{"compound": "transition state of the gas-phase ligand exchange Sc(acac)3 + BH3 → ScH(acac)2 + BH2OC(CH3)(CHC(CH3)(O))", "system": "singlet path, step 2 of 2; acac: acetylacetonate", "method": "ωB97X-D3(BJ)", "d(B–O) for the bond formed by the reaction [angstrom]": 1.50, "Mayer bond order of the new B–O bond made by the reaction": 1.06}